First-principles data

At the DFT (r2SCAN) level, spinel Mg2SiO4 (+1.5% strain applied along the [111] axis) shows a lowest zone-center optical phonon frequency (negative if imaginary) of 209.8 cm-1, an isotropic average of the lattice thermal conductivity tensor at 300 K of 31.68 W/(m K), a κ_L (⊥ c, 300 K) of 31.95 W/(m K), a c-axis phonon thermal conductivity κ_ph at T = 300 K of 31.13 W/(m K) and an average κ_L at 300 K (isotopically pure) of 32.67 W/(m K). In the lab, unstrained Mg2SiO4 (forsterite, Pnma) shows a thermal conductivity of 5.12 W/(m K) (average over directions), a thermal conductivity of 3 W/(m K) (ceramic, approximate typical value) and a thermal conductivity of 3.3 W/(m K) (ceramic).
At the DFT-PBEsol level, BaZnO2 (P3121, No. 152) shows a lowest zone-center optical phonon frequency (negative if imaginary) of 69.26 cm-1.
According to DFT-PBEsol, ordered NbAs0.125P0.875 (Cmm2, No. 35) (under biaxial strain of +1.6% in the (010) plane, other dimensions fixed) has a lowest zone-center optical phonon frequency (negative if imaginary) of 88.62 cm-1.
According to PET-OMAD-S (machine-learned potential), Ti3Mo2 (I4/mmm, No. 139) has a lowest zone-center optical phonon frequency (negative if imaginary) of 51.83 cm-1.